Compound	Space group	System	Functional	Remark	Result
Ta2AlC	No. 194	point defect B_i, B pushes one C aside and takes its lattice position, B2H6/H2 atmosphere at 1 bar of each gas, barring compound formation	DFT-r2SCAN	not checked against measurements; the lowest interstitial has a host atom off its site, which may take a high barrier to reach; in the undisturbed crystal it would dissolve less, bind to vacancies more strongly and perhaps move faster; beyond the dilute limit, so only a formal value	log10 of the solubility in B atoms per host atom (400 °C) -1.4; log10 of the solubility in B atoms per host atom (800 °C) 1.1
MoN	No. 62	point defect B_i, B pushes one N aside and takes its lattice position, B2H6/H2 atmosphere at 1 bar of each gas, barring compound formation	RPBE on rescaled r²SCAN geometries	not checked against measurements; the defect's cell may have distorted, which slightly raises its energy	log10 of the solubility in B atoms per host atom (100 °C) -36.8; log10 of the solubility in B atoms per host atom (400 °C) -18.1; log10 of the solubility in B atoms per host atom (800 °C) -9.4